Calculated properties

With GGA-PBEsol, we obtain for NbRuSi (space group P-6m2) a formation energy of -0.6 eV per atom.

Calculations on TiAs₂O₆F₂ (space group P3̄, No. 147) with HSE06+D3(BJ) yield a formation energy of -2.0 eV per atom.

Measurements on V3Ge (Pm-3n) find a formation enthalpy of -141.2 kJ/mol (cubic, 298 K). Calculations on A15-type V₃Ge with r2SCAN meta-GGA yield a formation energy of -0.4 eV per atom.

With r2SCAN meta-GGA, we obtain for Ga₇NP₆ (space group I4̄m2, No. 119) a formation energy of -0.4 eV per atom.

With HSE06 hybrid DFT, we obtain for MoYN₃ (space group P2₁/m, No. 11) a formation energy of -0.9 eV per atom.

Calculations on PdHfSi (space group P6̄m2, No. 187) with r2SCAN meta-GGA yield a formation energy of -0.8 eV per atom.

With DFT-LDA, we obtain for ZnSr₂S₂F₂ (space group P4̄m2, No. 115) a formation energy of -2.9 eV per atom.

With mBEEF, we obtain for In₃Al₃Fe₄Mn₂ (space group I4/mmm, No. 139) (remark: doubtful: it includes the strain energy of another functional's geometry) a formation energy of 0.0 eV per atom.

With r2SCAN+D3(BJ), we obtain for HfTiZr2S6Se2 (space group Cm) a formation energy of -1.7 eV per atom.

Calculations on Zn₂CdSeTe₂ (space group Imm2, No. 44) with OFR2 (remark: doubtful: it includes the strain energy of another functional's geometry) yield a formation energy of -0.6 eV per atom.

Experiment gives WO2 (P21/c) a formation enthalpy of -1.94 eV/atom. Calculations on WO₂ (space group P2₁/c, No. 14) with rSCAN (remark: doubtful: it includes the strain energy of another functional's geometry) yield a formation energy of -1.8 eV per atom.

Calculations on MoWSSe₃ (space group P3m1, No. 156) with DFT-LDA (remark: doubtful: it includes the strain energy of another functional's geometry) yield a formation energy of -0.7 eV per atom.

Calculations on PbSn₅S₂Se₂Te₂ (space group Amm2, No. 38) with HSE06 hybrid DFT yield a formation energy of -0.3 eV per atom.

With SevenNet-l3i5 (machine-learned potential), we obtain for Al₂Rh₄NbTi (space group Pmm2, No. 25) a formation energy of -0.7 eV per atom.

Calculations on HfPtPdZn (space group I-4m2) with r2SCAN+rVV10 yield a formation energy of -0.9 eV per atom.

Calculations on Zn₂HgCdS₄ (space group P4̄2m, No. 111) with PET-OMat-S+D3(BJ) (machine-learned potential) yield a formation energy of -0.6 eV per atom.

With GGA-PBEsol, we obtain for Mo₂V₃TiC₃ (space group P3m1, No. 156) a formation energy of -0.5 eV per atom.

Calculations on AuSeCl (space group P1̄, No. 2) with rVV10 yield a formation energy of -0.2 eV per atom.

Calculations on PbSrBa₂Te₄ (space group P2/m, No. 10) with vdW-DF3-opt1 yield a formation energy of -1.5 eV per atom.

With RPA@r2SCAN, we obtain for VGeAs (space group I4mm, No. 107) a formation energy of -0.2 eV per atom.

Calculations on TiW₂Ta (space group C2/m, No. 12) with DFT-LDA (remark: doubtful: it includes the strain energy of another functional's geometry) yield a formation energy of 0.0 eV per atom.

Calculations on RuW₂Ta (space group C2/m, No. 12) with HSE06 hybrid DFT yield a formation energy of 0.0 eV per atom.

Calculations on SnPd₃Se₅ (space group R3, No. 146) with optB86b-vdW (remark: doubtful: it includes the strain energy of another functional's geometry) yield a formation energy of -0.3 eV per atom.

With GGA-PBEsol, we obtain for K2BaMgP2 (space group P-4m2) a formation energy of -0.5 eV per atom.